Task: estimate the scalar-relativistic r²SCAN result for a neutral Ru atom interacting with a neutral Re atom in vacuum (lowest-energy electronic solution found, classical scattering integral over the repulsive part of the pair potential, Ru impact on Re at rest, energy as E_lab) (remark: not checked against measurements).
Answer: elastic stopping cross section at 154 eV 332 eV Å², elastic stopping cross section at 463 eV 686 eV Å², elastic stopping cross section at 1543 eV 1380 eV Å² and elastic stopping cross section at 4628 eV 2330 eV Å²

Q: What does scalar-relativistic r²SCAN give for an isolated pair of neutral Cl and Y atoms (lowest electronic state found, classical scattering by the repulsive part of the potential, Cl striking Y at rest, by laboratory energy) (remark: not checked against measurements)?
A: The elastic stopping cross section at 140 eV is 237 eV Å², the elastic stopping cross section at 420 eV is 421 eV Å², the elastic stopping cross section at 1399 eV is 675 eV Å² and the elastic stopping cross section at 4196 eV is 971 eV Å².

Task: estimate the scalar-relativistic r²SCAN result for an isolated pair of neutral Co and Br atoms (lowest electronic state found, classical scattering by the repulsive part of the potential, Br striking Co at rest, by laboratory energy) (remark: not checked against measurements).
Answer: elastic stopping cross section at 236 eV 422 eV Å², elastic stopping cross section at 707 eV 805 eV Å², elastic stopping cross section at 2356 eV 1470 eV Å² and elastic stopping cross section at 7068 eV 2240 eV Å²

Q: What does scalar-relativistic r²SCAN give for a neutral Ca atom interacting with a neutral Ni atom in vacuum (lowest-energy electronic solution found, classical scattering integral over the repulsive part of the pair potential, Ni impact on Ca at rest, energy as E_lab) (remark: not checked against measurements)?
A: The elastic stopping cross section at 246 eV is 356 eV Å², the elastic stopping cross section at 739 eV is 652 eV Å², the elastic stopping cross section at 2464 eV is 1190 eV Å² and the elastic stopping cross section at 7393 eV is 1760 eV Å².

Task: estimate the scalar-relativistic r²SCAN result for a neutral Zr atom interacting with a neutral Lu atom in vacuum (lowest-energy electronic solution found, classical scattering integral over the repulsive part of the pair potential, Lu impact on Zr at rest, energy as E_lab) (remark: not checked against measurements).
Answer: elastic stopping cross section at 292 eV 637 eV Å², elastic stopping cross section at 875 eV 1250 eV Å², elastic stopping cross section at 2918 eV 2400 eV Å² and elastic stopping cross section at 8754 eV 4030 eV Å²

Q: What does scalar-relativistic r²SCAN give for an isolated pair of neutral B and Os atoms (lowest electronic state found, classical scattering by the repulsive part of the potential, B striking Os at rest, by laboratory energy) (remark: not checked against measurements)?
A: The elastic stopping cross section at 106 eV is 26.8 eV Å², the elastic stopping cross section at 317 eV is 47.7 eV Å², the elastic stopping cross section at 1057 eV is 77.5 eV Å² and the elastic stopping cross section at 3170 eV is 107 eV Å².

Q: What does scalar-relativistic r²SCAN give for a neutral Sn atom interacting with a neutral Sb atom in vacuum (lowest-energy electronic solution found, classical scattering integral over the repulsive part of the pair potential, Sn impact on Sb at rest, energy as E_lab) (remark: not checked against measurements)?
A: The elastic stopping cross section at 197 eV is 547 eV Å², the elastic stopping cross section at 592 eV is 1080 eV Å², the elastic stopping cross section at 1975 eV is 2050 eV Å² and the elastic stopping cross section at 5925 eV is 3310 eV Å².

Q: What does scalar-relativistic r²SCAN give for a neutral C atom interacting with a neutral Bi atom in vacuum (lowest-energy electronic solution found, classical scattering integral over the repulsive part of the pair potential, Bi impact on C at rest, energy as E_lab) (remark: not checked against measurements)?
A: The elastic stopping cross section at 1840 eV is 593 eV Å², the elastic stopping cross section at 5520 eV is 1040 eV Å², the elastic stopping cross section at 18399 eV is 1700 eV Å² and the elastic stopping cross section at 55197 eV is 2360 eV Å².

Q: What does scalar-relativistic r²SCAN give for an isolated pair of neutral S and Mo atoms (lowest electronic state found, classical scattering by the repulsive part of the potential, Mo striking S at rest, by laboratory energy) (remark: not checked against measurements)?
A: The elastic stopping cross section at 399 eV is 574 eV Å², the elastic stopping cross section at 1198 eV is 1060 eV Å², the elastic stopping cross section at 3993 eV is 1770 eV Å² and the elastic stopping cross section at 11978 eV is 2560 eV Å².

Q: What does scalar-relativistic r²SCAN give for a neutral Ni atom interacting with a neutral Tl atom in vacuum (lowest-energy electronic solution found, classical scattering integral over the repulsive part of the pair potential, Ni impact on Tl at rest, energy as E_lab) (remark: not checked against measurements)?
A: The elastic stopping cross section at 129 eV is 208 eV Å², the elastic stopping cross section at 386 eV is 400 eV Å², the elastic stopping cross section at 1287 eV is 748 eV Å² and the elastic stopping cross section at 3862 eV is 1250 eV Å².

Task: estimate the scalar-relativistic r²SCAN result for a neutral S atom interacting with a neutral Au atom in vacuum (lowest-energy electronic solution found, classical scattering integral over the repulsive part of the pair potential, S impact on Au at rest, energy as E_lab) (remark: not checked against measurements).
Answer: elastic stopping cross section at 116 eV 114 eV Å², elastic stopping cross section at 349 eV 218 eV Å², elastic stopping cross section at 1163 eV 396 eV Å² and elastic stopping cross section at 3488 eV 607 eV Å²

Task: estimate the scalar-relativistic r²SCAN result for a neutral Mg atom interacting with a neutral Ag atom in vacuum (lowest-energy electronic solution found, classical scattering integral over the repulsive part of the pair potential, Mg impact on Ag at rest, energy as E_lab) (remark: not checked against measurements).
Answer: elastic stopping cross section at 123 eV 134 eV Å², elastic stopping cross section at 368 eV 240 eV Å², elastic stopping cross section at 1225 eV 393 eV Å² and elastic stopping cross section at 3676 eV 563 eV Å²

Q: What does scalar-relativistic r²SCAN give for a neutral I atom interacting with a neutral Bi atom in vacuum (lowest-energy electronic solution found, classical scattering integral over the repulsive part of the pair potential, Bi impact on I at rest, energy as E_lab) (remark: not checked against measurements)?
A: The elastic stopping cross section at 265 eV is 800 eV Å², the elastic stopping cross section at 794 eV is 1550 eV Å², the elastic stopping cross section at 2647 eV is 2980 eV Å² and the elastic stopping cross section at 7940 eV is 4960 eV Å².

Q: What does scalar-relativistic r²SCAN give for a neutral O atom interacting with a neutral Tc atom in vacuum (lowest-energy electronic solution found, classical scattering integral over the repulsive part of the pair potential, O impact on Tc at rest, energy as E_lab) (remark: not checked against measurements)?
A: The elastic stopping cross section at 116 eV is 68.7 eV Å², the elastic stopping cross section at 349 eV is 131 eV Å², the elastic stopping cross section at 1163 eV is 225 eV Å² and the elastic stopping cross section at 3490 eV is 306 eV Å².

Task: estimate the scalar-relativistic r²SCAN result for a neutral S atom interacting with a neutral Te atom in vacuum (lowest-energy electronic solution found, classical scattering integral over the repulsive part of the pair potential, Te impact on S at rest, energy as E_lab) (remark: not checked against measurements).
Answer: elastic stopping cross section at 498 eV 711 eV Å², elastic stopping cross section at 1494 eV 1260 eV Å² and elastic stopping cross section at 4980 eV 2150 eV Å²

Task: estimate the scalar-relativistic r²SCAN result for a neutral S atom interacting with a neutral Nb atom in vacuum (lowest-energy electronic solution found, classical scattering integral over the repulsive part of the pair potential, S impact on Nb at rest, energy as E_lab) (remark: not checked against measurements).
Answer: elastic stopping cross section at 135 eV 199 eV Å², elastic stopping cross section at 404 eV 365 eV Å², elastic stopping cross section at 1345 eV 600 eV Å² and elastic stopping cross section at 4035 eV 865 eV Å²

Q: What does scalar-relativistic r²SCAN give for a neutral C atom interacting with a neutral Ir atom in vacuum (lowest-energy electronic solution found, classical scattering integral over the repulsive part of the pair potential, C impact on Ir at rest, energy as E_lab) (remark: not checked against measurements)?
A: The elastic stopping cross section at 106 eV is 29.8 eV Å², the elastic stopping cross section at 319 eV is 56.3 eV Å², the elastic stopping cross section at 1062 eV is 95.5 eV Å² and the elastic stopping cross section at 3187 eV is 134 eV Å².

Task: estimate the scalar-relativistic r²SCAN result for a neutral Zn atom interacting with a neutral Ba atom in vacuum (lowest-energy electronic solution found, classical scattering integral over the repulsive part of the pair potential, Zn impact on Ba at rest, energy as E_lab) (remark: not checked against measurements).
Answer: elastic stopping cross section at 148 eV 299 eV Å², elastic stopping cross section at 443 eV 560 eV Å², elastic stopping cross section at 1476 eV 1050 eV Å² and elastic stopping cross section at 4428 eV 1670 eV Å²

Q: What does scalar-relativistic r²SCAN give for a neutral Cr atom interacting with a neutral Pt atom in vacuum (lowest-energy electronic solution found, classical scattering integral over the repulsive part of the pair potential, Cr impact on Pt at rest, energy as E_lab) (remark: not checked against measurements)?
A: The elastic stopping cross section at 127 eV is 174 eV Å², the elastic stopping cross section at 380 eV is 341 eV Å², the elastic stopping cross section at 1267 eV is 659 eV Å² and the elastic stopping cross section at 3800 eV is 1090 eV Å².

Q: What does scalar-relativistic r²SCAN give for an isolated pair of neutral Ne and Au atoms (lowest electronic state found, classical scattering by the repulsive part of the potential, Ne striking Au at rest, by laboratory energy) (remark: not checked against measurements)?
A: The elastic stopping cross section at 110 eV is 65.8 eV Å², the elastic stopping cross section at 331 eV is 120 eV Å², the elastic stopping cross section at 1102 eV is 206 eV Å² and the elastic stopping cross section at 3307 eV is 306 eV Å².

Task: estimate the scalar-relativistic r²SCAN result for an isolated pair of neutral W and Ir atoms (lowest electronic state found, classical scattering by the repulsive part of the potential, Ir striking W at rest, by laboratory energy) (remark: not checked against measurements).
Answer: elastic stopping cross section at 205 eV 523 eV Å², elastic stopping cross section at 614 eV 1090 eV Å², elastic stopping cross section at 2046 eV 2220 eV Å² and elastic stopping cross section at 6137 eV 3950 eV Å²

Task: estimate the scalar-relativistic r²SCAN result for a neutral O atom interacting with a neutral Te atom in vacuum (lowest-energy electronic solution found, classical scattering integral over the repulsive part of the pair potential, Te impact on O at rest, energy as E_lab) (remark: not checked against measurements).
Answer: elastic stopping cross section at 898 eV 559 eV Å², elastic stopping cross section at 2693 eV 999 eV Å², elastic stopping cross section at 8975 eV 1620 eV Å² and elastic stopping cross section at 26926 eV 2220 eV Å²

Q: What does scalar-relativistic r²SCAN give for a neutral P atom interacting with a neutral Rb atom in vacuum (lowest-energy electronic solution found, classical scattering integral over the repulsive part of the pair potential, P impact on Rb at rest, energy as E_lab) (remark: not checked against measurements)?
A: The elastic stopping cross section at 136 eV is 213 eV Å², the elastic stopping cross section at 409 eV is 368 eV Å², the elastic stopping cross section at 1362 eV is 581 eV Å² and the elastic stopping cross section at 4087 eV is 818 eV Å².

Task: estimate the scalar-relativistic r²SCAN result for a neutral Ar atom interacting with a neutral Au atom in vacuum (lowest-energy electronic solution found, classical scattering integral over the repulsive part of the pair potential, Au impact on Ar at rest, energy as E_lab) (remark: not checked against measurements).
Answer: elastic stopping cross section at 593 eV 723 eV Å², elastic stopping cross section at 1779 eV 1350 eV Å², elastic stopping cross section at 5931 eV 2490 eV Å² and elastic stopping cross section at 17792 eV 3850 eV Å²